{"compound": "β-Ga2O3", "space_group": "C2/m", "system": "interstitial N atom (N_{i}), charge -1, on the O site with 3 Ga at 1.84 to 1.94 Å, atom: Ga with 5 O at 1.95 to 2.10 Å and 1 N at 1.99 Å, 2.0 Å from the defect", "method": "HSE06 ΔSCF on r2SCAN geometries", "remark": "such values missed their lab check, which had only other elements", "core-level Ga 2p binding-energy shift (relative to the same site in the perfect crystal) [eV]": -0.50, "core-level Ga 2p binding-energy shift (relative to the mean over Ga's sites in the perfect crystal) [eV]": -0.54}
{"compound": "a-InGaZnO4 (low density, 4.75 g/cc)", "system": "Ga atom (neighbours O at 1.82, 1.83 and 1.84 Å; H at 1.67 Å; nearest metal Ga at 3.18 Å; 1.67 Å from the defect) at an O vacancy holding one H (charge +1; as H on metal; the missing O was bonded to 2 In and 1 Ga; nearest metals Ga at 1.9 Å, In at 2.1 Å, In at 2.5 Å, Ga at 3.3 Å and In at 3.7 Å)", "method": "HSE06 ΔSCF on r2SCAN geometries", "remark": "not checked against measurements; a learned potential made the glass; without the cell's charged background, about 0.2 eV higher per unit of positive charge", "core-level Ga 2p binding-energy shift (relative to its element's mean in the defect-free film) [eV]": 0.54}